1. yttrium silver silicide Y3Ag2Si4 (#12), neutral silicon interstitial, 27-atom cell, from the pure elements: r2SCAN+SOC (remark: doubtful: it includes the strain energy of another functional's geometry) formation enthalpy 1.68 eV
2. AlCu2BSe4 (#82): PET-MAD-S 1.6 (machine-learned potential) shear modulus (VRH average) 36.67 GPa, Hill-averaged Young's modulus 94.54 GPa, C11 105.6 GPa, C12 58.22 GPa, C13 59.77 GPa, C33 105.8 GPa
3. vanadium molybdenum sulfide VMo2S4 (#2), chromium-for-molybdenum substitution, 1 in 8: MACE-MPA-0 (machine-learned potential) ΔE_sub 0.30 eV
4. yttrium zirconium indium carbide Y2ZrInC (#123), cadmium-for-indium substitution, 1 in 6: r2SCAN density of states within about 0.4 eV of the Fermi energy 0.413 states/eV per atom
5. NbSiC2 (100) (#31), 7.9 Å film: r2SCAN+D3(BJ)-ATM work function φ 4.18 eV
6. TiAl2 (Cmmm): LDA density of states within about 0.4 eV of the Fermi energy 0.499 states/eV per atom
7. La4SbN2 (#11): TM density of states within about 0.4 eV of the Fermi energy 0.623 states/eV per atom
8. tin platinum oxide SnPt2O6 (#12): PBEsol computed E_g (direct) 1.852 eV
9. Ta-Nb compound Ta2Nb5 (#139), (110) surface plane, 9.3 Å film: PBEsol work function φ 4.68 eV
10. orpiment (As2S3) (P21/c), Br substituting for S (site 1 of 3), 1 in 24: HSE06+D3(BJ) (remark: doubtful: it includes the strain energy of another functional's geometry) ΔE_sub 0.98 eV
11. lanthanum copper silicide La2CuSi (#160), (11-20) surface plane, 6.3 Å film: r2SCAN average distance from each atom to its closest neighbor 2.676 Å, film thickness measured between the outermost atomic centers 4.723 Å, closest atom–atom distance 2.381 Å
12. tantalum tungsten molybdenum selenide TaWMo2Se8 (#8), neutral molybdenum interstitial, 24-atom cell, from the pure elements: PET-OMat-S (machine-learned potential) (remark: doubtful: it includes the strain energy of another functional's geometry) formation enthalpy 1.69 eV
13. ZnCu2SiSe4 (#31), germanium-for-zinc substitution, 1 in 4: LDA (remark: doubtful: it includes the strain energy of another functional's geometry) ΔE_sub 1.59 eV
14. Ba-Ca-Ag-Zn compound BaCaAg2Zn2 (#164), (11-20) surface plane, 9.3 Å film: GAM (remark: doubtful: it includes the strain energy of another functional's geometry) γ_surf 0.57 J/m²
15. Pd-Cu-Ga compound Pd2Cu3Ga8 (#65), (010) surface plane, 18.4 Å film: r2SCAN γ_surf 1.14 J/m²
16. chromium aluminum fluoride CrAlF6 (#148), (11-20) surface plane, 9.9 Å film: r2SCAN EA 6.22 eV
17. zinc nickel selenide ZnNi2Se4 (#141), neutral antisite zinc on the nickel sublattice, 28-atom cell: r2SCAN average outward breathing displacement of the defect's nearest neighbours 0.121 Å, max. displacement of host atoms 0.155 Å
18. iron silicide Fe11Si5 (#221), tin-for-iron substitution (next to 8 Fe), 9.09% Sn: optB88-vdW density of states within about 0.4 eV of the Fermi energy 0.624 states/eV per atom, spin polarization ratio near the Fermi energy 37.40 %, net spin magnetic moment per cell 8.23 Bohr magnetons, highest spin moment of any atom 2.586 Bohr magnetons
19. BaSiTe3 (P-1), (100) surface, 11.3 Å film: PBEsol EA 3.42 eV
20. Ba2PtNi (R3m), (11-20) surface, 6.5 Å film: HSE06 (remark: doubtful) work function φ 2.40 eV
21. Y5Ni2Te (Fmmm), neutral Te interstitial, 32-atom cell, from the pure elements: r2SCAN formation enthalpy -0.78 eV
22. CaPdAgSi2 (I-4m2), (100) surface, 6.3 Å film: rMS-RPBEl (remark: doubtful: it includes the strain energy of another functional's geometry) γ_surf 1.08 J/m²
23. yttrium nickel germanide Y2NiGe, (010) thin film, about 8 Å thick (on the ordered crystal's own axes): optB88-vdW computed VBM–CBM gap 0.00 eV
24. lanthanum rhodium cobalt boride La2Rh3Co2B4 (#69), neutral antisite rhodium on the lanthanum sublattice, 33-atom cell: r2SCAN average outward breathing displacement of the defect's nearest neighbours -0.025 Å, max. displacement of host atoms 0.367 Å